DFT results

compound, symmetry, system, method, result
Sc6Rh5Ge, Immm, "(0 0 1) slab, film 20.5 angstroms in thickness", DFT-r2SCAN, N(E) within ~0.2 eV of E_F 0.546 states/eV per atom
Nb3Cu2, I4/mmm, -, PET-MAD-S 1.6 (machine-learned potential), min. optical phonon freq. at Γ (imag. as negative) 96.66 1/cm
Ca3GaO, Pm-3m, "Si_Ga center, 1 out of 7", DFT-HSE06, N(E) within ~0.4 eV of E_F 0.387 states/eV per atom
Nb6VPt, I4/mmm, "(1 0 0) slab, film 11.4 angstroms in thickness", vdW-DF3-opt1, N(E) within ~0.2 eV of E_F 1.055 states/eV per atom
Li6CuB4O10, P1, "neutral Li vacancy (site 6 of 6), 42-atom cell", DFT-PBEsol, total spin moment m_s of the cell 1 μ_B; maximum local spin moment 0.595 μ_B
GaAl2PAs2, P3m1, "Cd substituting for Ga (next to 1 As and 3 P), 1 in 8", DFT-HSE06, calculated max. energy gap near E_F 1.900 eV; calculated E_gap (HOMO-LUMO) 0.000 eV
ScS, P6_3/mmc, "W_Sc center, 1 out of 18", DFT-PBEsol, N(E) within ~0.4 eV of E_F 0.588 states/eV per atom
IrAl2O6, P4_2/mnm, "Hg_Al center, 1 out of 8", r2SCAN+SOC, N(E) within ~0.4 eV of E_F 0.360 states/eV per atom
ZrAgZnSn, Pmmm, "Ge_Sn center, 1 out of 8", DFT-PBEsol, ΔE_sub -0.08 eV
LaCu7O12, Im-3, -, DFT-r2SCAN, N(E) within ~0.4 eV of E_F 0.378 states/eV per atom
SrMg2Rh2, I4/mmm, -, DFT-HSE06, compression modulus 69 GPa
NaRhSe2, R-3m, "(11-20) slab, film 9.4 angstroms in thickness", DFT (LDA), calculated band gap E_g 0.00 eV